Calculated properties

Na3Ag2AuCl6 [C2/m]
functional: HSE06 hybrid DFT
remark: doubtful
harmonic average of the effective mass of holes over crystal directions: 2.307 mₑ

K2SeCl4 [I4/mmm]
functional: HSE06 hybrid DFT
formation energy from the elements: -1.31 eV per atom

Ca2GeTe3 [P-3m1]
functional: DFT (PBEsol)
conduction-band effective mass: 0.21 mₑ

Mg4Pd3In [P4/mmm]
functional: r2SCAN meta-GGA
atomic volume: 17.1 Å^3/atom

MgZn2SeTe2 [Imm2]
functional: HSE06 hybrid DFT
calculated E_g^dir: 2.538 eV

Ag2Zn2TeO6 [C2/m]
functional: DFT (PBEsol)
atomic volume: 13.9 Å^3/atom

Na2Sc2S3Te [C2], on the lattice of Na2Al2S3Te
functional: r2SCAN meta-GGA
ε(0): 7.9

Sc2IrCo [Fm-3m]
functional: r2SCAN meta-GGA
calculated band gap: 0.00 eV

CuAlTe2 (copper aluminum ditelluride) [R3m], +4.5% uniaxial deformation along [1-100]
functional: PET-OMAD-S (machine-learned potential)
remark: without LO-TO splitting
highest Γ-point phonon frequency: 359 cm-1

CdBe3Te4 [Pmm2]
functional: PET-OMat-S (machine-learned potential)
Hill-averaged shear modulus G_H: 28.19 GPa
VRH Young's modulus: 70.98 GPa
Poisson's ratio (Hill): 0.259
longitudinal acoustic velocity (polycrystalline average): 4.062 km/s
transverse elastic wave velocity in the polycrystal: 2.316 km/s
Debye characteristic temperature from elastic data: 259.8 K

TiAuGa [F-43m], lattice parameters set to HfAuGa values
functional: DD-PBE0
calculated band gap: 0.70 eV

SrMgCu2Zn2 [P-3m1]
functional: r2SCAN meta-GGA
lowest optical phonon frequency at Γ (imaginary shown as negative): 83.29 cm-1

Ta4Nb3 [P6/mmm]
functional: DFT-LDA
formation energy from the elements: 0.18 eV per atom

LaAu5Zn [I-4m2]
functional: mBEEF
formation energy from the elements: -0.60 eV per atom

Ba2GeO4 (barium orthogermanate) [I4/mmm]
functional: RS-DDH
calculated band gap: 4.80 eV

NbNi [P4/mmm], lattice parameters set to VNi values
functional: SOGGA11
lowest optical phonon frequency at Γ (imaginary shown as negative): 202.0 cm-1